Calculated properties

Formula, Symmetry, Functional, Result
C8H6ClNO3, "P43, tetragonal", r2SCAN+rVV10, DOS effective mass md* of the conduction band 2.7 m0; Nc at 300 K 1.1e+20 cm^-3; energy difference between the first and second conduction bands 0.00 eV; effective hole mass 5.0 m0; DOS effective mass m*_DOS (holes) 4.2 m0; valence band effective density of states Nv at 300 K 2.2e+20 cm^-3
Ni3MoO10Te2, "P212121, orthorhombic", r2SCAN+U, DOS effective mass md* of the conduction band 8.8 m0; Nc at 300 K 6.6e+20 cm^-3; energy difference from the first conduction band to the next with the same spin 0.00 eV; effective hole mass 31 m0; DOS effective mass m*_DOS (holes) 13 m0; valence band effective density of states Nv at 300 K 1.2e+21 cm^-3
PuUCl6, "R-3, rhombohedral", r2SCAN+U, DOS effective mass md* of the conduction band 4.5 m0; Nc at 300 K 2.4e+20 cm^-3; energy difference from the first conduction band to the next with the same spin 0.00 eV; energy separation to the opposite-spin conduction band minimum 1.69 eV; effective hole mass 39 m0; DOS effective mass m*_DOS (holes) 15 m0
RbLiTlF5, C2/c, DFT (r2SCAN), DOS effective mass md* of the conduction band 0.91 m0; Nc at 300 K 2.2e+19 cm^-3; energy difference between the first and second conduction bands 1.56 eV; effective hole mass 10 m0; DOS effective mass m*_DOS (holes) 13 m0; valence band effective density of states Nv at 300 K 1.2e+21 cm^-3